Simulation summary

Ni$_{2}$FeMgC (space group P4/mmm, No. 123) by GGA-PBEsol -> a 3.783 Å, lattice parameter c 3.703 Å, crystallographic density D$_{x}$ 6.567 g/cm3, nearest-neighbor distance averaged over all atoms 2.026 Å, mean interatomic distance between magnesium and its 12 nearest neighbouring atoms 2.656 Å
β-Si$_{3}$N$_{4}$, Li-on-Si substitution, 1 of 18 replaced by r²SCAN -> a 7.625 Å, lattice parameter c 2.920 Å, mean dopant-site bond length (CN = 4) 1.889 Å, change in cell volume per atom 1.601 %
Sn3GeSi6 (space group Cm), Ga substituting for Sn (site 1 of 3), 1 in 9 by r²SCAN -> a 13.58 Å, b-axis lattice constant 4.028 Å, lattice parameter c 10.04 Å, mean dopant-site bond length (CN = 4) 2.463 Å, change in cell volume per atom -1.550 %
Ga$_{2}$BaSe$_{4}$ (space group Cccm, No. 66) by r²SCAN -> a 6.301 Å, b-axis lattice constant 11.40 Å, lattice parameter c 11.46 Å, crystallographic density D$_{x}$ 4.780 g/cm3, nearest-neighbor distance averaged over all atoms 2.553 Å, mean interatomic distance between gallium and its 4 nearest neighbouring atoms 2.426 Å [lab value: density = 4.78 g/cm³ (SrAl2Se4 type, directly measured density)]
chalcopyrite GaAgSe$_{2}$ (space group I$\bar{4}$2d, No. 122), Hg-on-Ag substitution, 10% Hg-doped by r²SCAN -> a 6.049 Å, lattice parameter c 11.02 Å, mean dopant-site bond length (CN = 4) 2.770 Å, change in cell volume per atom 1.341 %
cubic Sc$_{2}$O$_{3}$, Y-on-Sc substitution (site 2 of 2), 1 of 16 replaced by HSE -> a 9.874 Å, mean dopant-site bond length (CN = 6) 2.225 Å, change in cell volume per atom 1.515 %
PdK$_{5}$O$_{2}$I (space group P4/mmm, No. 123), Sr-on-K substitution (14-fold site), 1 of 20 replaced by r²SCAN -> a 5.320 Å, lattice parameter c 9.153 Å, mean dopant-site bond length (CN = 2) 2.331 Å, change in cell volume per atom -0.170 %
cuprite (Cu$_{2}$O), Ge-on-Cu substitution, 3.12% Ge-doped by r²SCAN -> a 4.265 Å, mean dopant-site bond length (CN = 2) 2.132 Å, change in cell volume per atom 1.021 %
Al$_{2}$Cu$_{2}$STe$_{3}$ (space group C2, No. 5), Sb-on-S substitution, 1 of 4 replaced by r²SCAN -> a 13.14 Å, b-axis lattice constant 5.883 Å, lattice parameter c 5.880 Å, mean dopant-site bond length (CN = 4) 2.558 Å, change in cell volume per atom 2.419 %
Zn$_{2}$Ir$_{3}$ (space group R$\bar{3}$m, No. 166), Ga-on-Zn substitution, 1 of 14 replaced by r²SCAN -> a 2.750 Å, lattice parameter c 31.89 Å, mean dopant-site bond length (CN = 12) 2.699 Å, change in cell volume per atom 0.126 %
Ga$_{6}$PAs$_{5}$ (space group Pmm2, No. 25), In-on-Ga substitution (site 1 of 4), 1 of 24 replaced by r²SCAN -> a 3.993 Å, b-axis lattice constant 11.99 Å, lattice parameter c 5.644 Å, mean dopant-site bond length (CN = 4) 2.578 Å, change in cell volume per atom 0.986 %
LiLa2AuO2Te2 (space group P-4m2), N substituting for O (site 2 of 2), 1 in 8 by r²SCAN -> a 4.239 Å, lattice parameter c 9.813 Å, mean dopant-site bond length (CN = 4) 2.360 Å, change in cell volume per atom 1.210 %